First-principles data

Within r²SCAN, under hydrostatic pressure, trigonal Fe2Co3Sn [P-3m1, no. 164] is found to have a bulk modulus under hydrostatic pressure of 183 GPa.
Within r²SCAN, under hydrostatic pressure, rhombohedral Fe5Pt2 [R-3m, no. 166] is found to have a bulk modulus under hydrostatic pressure of 195 GPa.
monoclinic caesium metaphosphate (CsPO3) [P2_1/c, no. 14] was studied in r²SCAN, under hydrostatic pressure, where its bulk modulus under hydrostatic pressure equals 27 GPa.
Within r²SCAN, under hydrostatic pressure, tetragonal Fe9Co4 [I4/m, no. 87] is found to have a bulk modulus under hydrostatic pressure of 193 GPa.
Within r²SCAN, under hydrostatic pressure, rhombohedral Y2ScFe6Os3B6 [R-3m, no. 166] is found to have a bulk modulus under hydrostatic pressure of 198 GPa.
Within r²SCAN, under hydrostatic pressure, tetragonal Ni5Pt7 [P4/mmm, no. 123] is found to have a bulk modulus under hydrostatic pressure of 236 GPa.
Within r²SCAN+rVV10, under hydrostatic pressure, tetragonal Th3IrO4H5 [P4/mbm, no. 127] is found to have a bulk modulus under hydrostatic pressure of 151 GPa.
Within r²SCAN, under hydrostatic pressure, BeAl2O4 [Pnma] is found to have a bulk modulus under hydrostatic pressure of 237 GPa.
Within r²SCAN+rVV10, under hydrostatic pressure, Fr3KPt2BiSb3 [Pm] is found to have a bulk modulus under hydrostatic pressure of 16 GPa.